Computed values

KNa₂Au₃P₂ in R3̄m (shear strain of +1.5% between the [11̄00] and [0001] directions) was studied in PBEsol (remark: without LO-TO splitting), where its ω_max(Γ) equals 357 1/cm.

RuAgCu₂ in Pmm2 was studied in PET-OMAD-S (machine-learned potential), where its min. optical phonon freq. at Γ (imag. as negative) equals 76.71 1/cm.